Computed values

We ran rev-vdW-DF2 on r²SCAN+rVV10 geometries on one triplet O2 molecule in TiO2 (amorphous) (at one cell's bottleneck, in a ring of 4 Ti and 4 O atoms, centred 1.95 Å from the nearest atom of the undisturbed glass, closest contact O to Ti 2.26 Å) (remark: not checked against measurements; a learned potential made the glass; bonds of the glass change; the search can miss sites where the gas takes an electron or reacts; the gas is partly an ion, which semilocal DFT favours; a lower path may be missing) and found that its permeation barrier (highest point on the lowest-barrier path through the glass, relative to the free gas) is 3.11 eV and its percolation barrier for diffusion through the glass, measured from the deepest site is 2.14 eV.
When the removal of one surface atom as CF4(g) on H-terminated 4H-SiC(000-1) (one H per top C) with 6.1 H per nm² replaced by F (A = 0.98 nm² per surface cell) is calculated with r²SCAN+rVV10 (remark: not checked against measurements; a rebuilt layer, which a real surface needn't reach; an upper bound; on the hexagonally stacked one of this polytype's two terraces), the E_rem, lowest value among the sites found, any ligands sourced from the surface is 14.72 eV.
We ran PW6B95-D3(BJ)//ωB97X-D3(BJ) on the RC for the gas-phase protolysis AlH(CH3)2 + (CH3)2NNH2 → AlH(CH3N(CH3)NH)(CH3) + CH4 (spin multiplicity 1) (remark: not checked against measurements) and found that its enthalpy relative to the separated reactants at 298 K is -115.8 kJ mol⁻¹.
We ran RPBE at r²SCAN's lattice on N on C's site next to a vacancy of C in C [Fd-3m] (charge -1, C3v symmetry) and found that its average distance between the defect N atom and 3 neighboring C atoms is 1.476 Å.
We ran DFT (PBEsol) on an isolated Mo adatom on 2 ML of pseudomorphic Ag on Pt(111) (remark: not checked against measurements; the added element's arrangement is assumed) and found that its lowest-barrier direction's hop activation energy is 0.021 eV.
When a short-circuited RhAl/PbZr0.5Ti0.5O3/RhAl (001) heterostructure with Rh-terminated RhAl and with PbZr0.5Ti0.5O3 in the tetragonal P4mm phase (17 cation planes thick, ending in PbO, ordered alloy, CsCl-type RhAl strained to fit the film, abrupt single-domain model) is calculated with RPBE on r²SCAN+rVV10 geometries (remark: not checked against measurements; the electrode is strained by up to 5.2%), the normal component of the electric field within the film (negative if directed against the polarisation) is -1.4 MV/cm.
We ran harmonic transition-state theory on r²SCAN+rVV10//rev-vdW-DF2 on the reaction Si2Cl6* → 2 SiCl3* on Si-terminated tetragonal MoSi2(112) precovered with 3.2 PF3 per nm² (lateral cell area: 1.24 nm²) (remark: the same calculation in rev-vdW-DF2 missed its lab check on clean surfaces' barriers; an adsorbed state may be short-lived; a lower path may have been missed; only an estimate, as no saddle converged; may be too fast, as any rise to the separated fragments isn't counted) and found that its log10(k_f/s⁻¹) at 200 °C is 6.0, its log10(k_f/s⁻¹) at 300 °C is 7.0 and its log10(k_f/s⁻¹) at 400 °C is 7.7.
We ran DFT (r2SCAN) on an O atom (bonded to 3 In; 2.72 Å from the defect) at an O vacancy holding two H (charge 0; as two H on metals; the missing O was bonded to 4 In; nearest metals In at 2.1 Å, In at 2.2 Å, In at 2.3 Å, In at 2.4 Å and Ga at 3.2 Å) in amorphous In-Ga-Zn-O (In:Ga:Zn = 4:1:1) (remark: not checked against measurements; a learned potential made the glass; with the core hole its sign may differ) and found that its ΔE_B(O 1s, initial state) with respect to the pristine-film O average is 0.02 eV and its O 1s BE shift (initial state only, same atom, defective minus pristine) is -0.11 eV.